First-principles data

MgHfO3 in #99 | PBEsol+U (remark: doubtful) | harmonic average of the effective mass of holes over crystal directions: 1.779 m_e
Hf3Si3N8 in R-3m | GLLB-SC | harmonic average of the effective mass of holes over crystal directions: 0.742 m_e
CdCl2 in R-3m | PBE+D3(BJ) (remark: doubtful) | harmonic average of the effective mass of holes over crystal directions: 1.316 m_e
Ge3Si3N8 in #6 | PBE | harmonic average of the effective mass of holes over crystal directions: 1.270 m_e
ScSbI6 in #146 | vdW-DF-cx | harmonic average of the effective mass of holes over crystal directions: 0.947 m_e
wurtzite GaP in #186, uniaxial strain ∥ [11-20]: +2.4% | LDA | harmonic average of the effective mass of holes over crystal directions: 0.240 m_e | total energy per atom referenced to zero strain: 5.060 meV per atom | uniaxial stress (tension positive): 3.385 GPa [lab value: unstrained GaP (F-43m): hole mass = 0.6 m_e (weighted average)]
NaAuRe2O8 in I-4, at 4.5 GPa | r²SCAN (remark: doubtful) | harmonic average of the effective mass of holes over crystal directions: 4.283 m_e
Pb2BiTaO6 in Fm-3m | PBE | harmonic average of the effective mass of holes over crystal directions: 0.337 m_e
WMoTe4, two-dimensional crystal, isotropic in-plane strain of +1% | PBEsol | harmonic average of the effective mass of holes over crystal directions: 0.517 m_e | total energy per atom referenced to zero strain: 2.282 meV per atom | mean normal membrane stress (tension positive): 1.074 N/m
SnSi3O8 in #71 | LDA | harmonic average of the effective mass of holes over crystal directions: 1.354 m_e
SrSnHfZrO6 in #160 | PBE (remark: doubtful) | harmonic average of the effective mass of holes over crystal directions: 1.267 m_e
AuLuCl4 in C2/m | PBE+D3(BJ) (remark: doubtful) | harmonic average of the effective mass of holes over crystal directions: 1.802 m_e
Ca3PCl3 in Pm-3m | AM05 | harmonic average of the effective mass of holes over crystal directions: 0.412 m_e
BiAlO3 in P63/mmc, on the lattice of LuAlO3 | PBE | harmonic average of the effective mass of holes over crystal directions: 1.221 m_e
CaLa2S4 in #122, +2% equibiaxial strain in (001) | r²SCAN | harmonic average of the effective mass of holes over crystal directions: 0.869 m_e | total energy per atom referenced to zero strain: 7.539 meV per atom | average of the two in-plane principal stresses (tension taken as positive): 2.420 GPa
CdI2, two-dimensional crystal | LDA | harmonic average of the effective mass of holes over crystal directions: 0.781 m_e | average in-plane Young's modulus of the sheet: 28.18 N/m
Sc5AlN6 in #157 | PBEsol | harmonic average of the effective mass of holes over crystal directions: 0.361 m_e | Hill shear modulus: 70.04 GPa | Hill Young's modulus E_H: 184.9 GPa | elastic stiffness coefficient c11: 240.3 GPa | elastic stiffness coefficient c12: 178.2 GPa
WSSe in #8, +1.6% biaxial (100) strain at constant perpendicular cell length | GFN1-xTB (tight binding) | harmonic average of the effective mass of holes over crystal directions: 0.679 m_e | total energy per atom referenced to zero strain: 6.177 meV per atom | average of the two in-plane principal stresses (tension taken as positive): 3.357 GPa
GeSi9 in R3m, -1.5% biaxial strain in the (0001) plane | LDA (remark: doubtful: the gap is so narrow that the bands may be inverted) | harmonic average of the effective mass of holes over crystal directions: 0.213 m_e
HfZrSe4, two-dimensional crystal | PBEsol | harmonic average of the effective mass of holes over crystal directions: 0.160 m_e
Zn3SeTe2 in Imm2 | TPSS | harmonic average of the effective mass of holes over crystal directions: 0.219 m_e
NaGaSe2 in #140 | LDA | harmonic average of the effective mass of holes over crystal directions: 0.600 m_e
Ga2AlP3 in Imm2 | LDA | harmonic average of the effective mass of holes over crystal directions: 0.245 m_e
AgYF2I2 in #160 | PBE+rVV10L | harmonic average of the effective mass of holes over crystal directions: 0.661 m_e
defect chalcopyrite CdGa2Se4, +1.5% biaxial (110) strain at constant perpendicular cell length | r²SCAN | harmonic average of the effective mass of holes over crystal directions: 0.408 m_e | total energy per atom referenced to zero strain: 2.864 meV per atom | average of the two in-plane principal stresses (tension taken as positive): 1.305 GPa
Ag2HCl in #166 | r²SCAN | harmonic average of the effective mass of holes over crystal directions: 0.168 m_e
Sb2Se3, two-dimensional crystal | PBE | harmonic average of the effective mass of holes over crystal directions: 0.581 m_e
SnSi6C7 in #160, -2% equibiaxial strain in (0001) | PBEsol (remark: doubtful: the gap is so narrow that the bands may be inverted) | harmonic average of the effective mass of holes over crystal directions: 0.605 m_e
SnGeO4 in Pmn21, +2.25% shear strain between [001] and [100] | PBE (remark: doubtful: the differences between the cells may be largely numerical noise or rounding) | harmonic average of the effective mass of holes over crystal directions: 1.512 m_e
Mg5ZnO6 in Cmmm | r²SCAN | harmonic average of the effective mass of holes over crystal directions: 0.842 m_e
In2GaAlO6 in #146, +2% equibiaxial strain in (0001) | PBEsol (remark: doubtful) | harmonic average of the effective mass of holes over crystal directions: 2.577 m_e
Mg2Cd3Zn3O8 in #156 | LDA | harmonic average of the effective mass of holes over crystal directions: 0.677 m_e